Computed values

[rev-vdW-DF2] TiI₄ on Al-terminated γ-TiAl(110) with 8.8 H nm⁻² preadsorbed, 1.37 nm² surface supercell: shortest bond from adsorbate Ti to surface Al = 2.69 Å, shortest bond from adsorbate Ti to surface Ti = 3.40 Å, shortest bond from adsorbate I to surface Al = 2.71 Å, longest Ti-I bond length within the adsorbate = 2.98 Å